DFT results

We ran GGA-PBEsol on BaRh<sub>2</sub>GaAs in I4mm and found that its elastic stiffness constant C<sub>33</sub> is 68.22 GPa, its elastic stiffness constant C<sub>44</sub> is 49.93 GPa, its VRH Poisson's ratio is 0.243, its longitudinal acoustic velocity (polycrystalline average) is 4.065 km/s, its shear sound speed (polycrystalline) is 2.368 km/s and its Debye temperature (elastic) is 286.0 K.